Computed values

Compound & Symmetry & System & Theory & Net spin on the atom (in its Voronoi cell) [electrons] \\
\hline
4H-SiC & P63mc & Ni on Si's site, 4H polytype, charge 0, spin 1, on the hexagonal site of Si, about Cs symmetry, nucleus: Ni with 4 C at 1.95 to 1.97 Å, part of the defect and with the most spin & DD-PBE0 on HSE06 geometries & 1.128 \\